DFT results

[HSE] 4H-SiC, O-vacancy pair (Oᵢ–V_Si), 4H polytype, charge -1, spin 1/2, on the hexagonal site of Si, about Cs symmetry, nucleus: C with 4 Si at 1.87 to 1.89 Å, 2.87 Å from the atom with the most spin, mean of 2 alike: isotropic ¹³C hyperfine coupling constant = 20.4 MHz, dipolar ¹³C hyperfine coupling constant T (A∥ = a_iso + 2T) = 3.34 MHz, spin-up minus spin-down electron count in the atom's Voronoi cell = 0.033 electrons, integrated s spin density inside the atomic PAW sphere = 0.004 electrons, integrated p spin density inside the atomic PAW sphere = 0.016 electrons